Simulation summary

We ran harmonic transition-state theory on rev-vdW-DF2 on MoO2I2* → MoOI2* + O* on Mo(111) (remark: this method missed its lab check on barriers; a bond is so stretched that an adsorbate may be little more than its pieces; a lower minimum than the products' lies just after the saddle; it probably has a faster way to split) and found that its lg(k_rev/s⁻¹) at 300 °C, site-normalised, unit coverages is 8.5. We ran harmonic transition-state theory on optB88-vdW//rev-vdW-DF2 on the reaction Si3H8* → SiH3SiH2SiH2* + H* on Mo/Si-terminated tetragonal MoSi2(110) (remark: the same calculation in rev-vdW-DF2 missed its lab check on barriers; a bond is so stretched that an adsorbate may be little more than its pieces; it probably has a faster way to split) and found that its lg(k_rev/s⁻¹) at 300 °C, site-normalised, unit coverages is 4.4.